Computed values

With r²SCAN ΔSCF on r²SCAN+rVV10 geometries, we obtain for a surface Ni atom (bonded to 4 Si, and to 2 C of the adsorbate; 0.3 Å above the adsorbate-free surface's top heavy atom) beside intact adsorbed pyrrole on bare NiSi(010), in the setting Pnma, whose b is the shortest axis (coverage 0.89 per nm²) (remark: its lab check passed, but had no case like this; the thin slab distorts; the surface is metastable, as it has a lower form; its calibration, in a metal, may not carry over) a BE(Ni 2p3/2) relative to the Fermi edge with single-line experimental calibration of 853.25 eV.

Calculations on a Ni atom (bonded to 4 C, and to 3 Ru of the surface) of intact adsorbed NiCp2 on Ru(0001)-(2×2) with 0.25 ML of O in hcp sites (at a coverage of 0.99/nm²) with PBEsol ΔSCF on r²SCAN+rVV10 geometries (remark: its lab check passed, but had no case like this; partly dissociated, with a bond stretched by over 18%; its calibration, in a metal, may not carry over; less sure for a transition metal in a compound) yield a BE(Ni 2p3/2) relative to the Fermi edge with single-line experimental calibration of 851.82 eV.